Within GGA-PBEsol, Ba3RaPd2O6 in C2 is found to have a Γ-point frequency of the computational cell's topmost phonon branch of 602.5 1/cm.
Ba2AgN in R3m was studied in r2SCAN-L, where its average electron effective mass equals 0.27 m₀.
Within LDA, CaSc2Pd3 in P4/mmm is found to have an atomic volume of 18.0 Å³/atom.
Within GGA-PBEsol, MgZnSeTe in I212121 (pressure: 8 GPa) is found to have an atomic volume of 24.0 Å³/atom.
LiGaSe2 in P3m1 was studied in PET-OMat-S (machine-learned potential), where its single-crystal elastic constant C44 equals 7.64 GPa, its polycrystalline Poisson's ratio ν (Hill average) equals 0.298, its longitudinal acoustic velocity (polycrystalline average) equals 3.443 km/s, its vt (polycrystal) equals 1.845 km/s and its Debye temperature (elastic) equals 212.2 K.
Within r²SCAN, Hf2GaBi3 in P-4m2 (-3% (001) biaxial strain) is found to have a lowest zone-center optical phonon frequency (negative if imaginary) of 63.30 1/cm.
Within TASK, BaGeTe2 in R-3m is found to have an average electron effective mass of 0.26 m₀.
Within r²SCAN, GaAl2N3 in I4/mmm (-2.4% (001) biaxial strain, out-of-plane dimension fixed) is found to have a ΔE vs. the undeformed cell of 21.57 meV per atom and an average in-plane stress (tensile positive) of -17.41 GPa.
Within GGA-PBEsol, Pb3MgS2Se2 in R-3m is found to have a single-crystal elastic constant C44 of 44.49 GPa, a polycrystalline Poisson's ratio ν (Hill average) of 0.290, a longitudinal acoustic velocity (polycrystalline average) of 3.699 km/s, a vt (polycrystal) of 2.012 km/s and a Debye temperature (elastic) of 228.8 K.
Within BEEF-vdW, ZrPd2 in Fddd is found to have an atomic volume of 17.6 Å³/atom.
HfTaB2 in Amm2 was studied in r²SCAN, where its volumetric mass density equals 13.18 g cm⁻³, its mean nearest-neighbour distance equals 2.154 Å, its lattice constant a equals 3.158 Å, its b lattice parameter equals 3.374 Å, its unit-cell parameter c equals 9.015 Å and its average Ta-site bond length (6 nearest neighbors) equals 2.422 Å.
AlInTe2 in P4/mmm was studied in HSE, where its computed bandgap energy equals 0.00 eV.